DFT results

formula, symmetry, case, theory, RPA-corrected cobalt vacancy formation energy [eV]
Co2AlGe, Fm-3m, neutral Co vacancy, r²SCAN with the RPA's correction, 0.24
fct CoPt, -, neutral Co vacancy, r²SCAN with the RPA's correction, 1.64